## Hf2 N6 W3 Zr1 [No. 174]
PET-OMat-S (machine-learned potential) results
formation energy: -1.08 eV/atom

## Al1 Ga1 In1 N3 [No. 4]
DFT-PBEsol results
formation energy: -0.71 eV/atom

## (001) Pt surface, 7.9 Å slab
DFT-r2SCAN results
surface energy: 2.06 J/m2
expt.: Pt (Fm-3m): mean surface energy 2.28 J/m² (solid at melting point)

## (110) Au1 Ga1 Li2 surface [No. 216], 6.5 Å slab
r2SCAN+D3(BJ) results
density of states within about 0.2 eV of the Fermi level: 0.354 states/eV per atom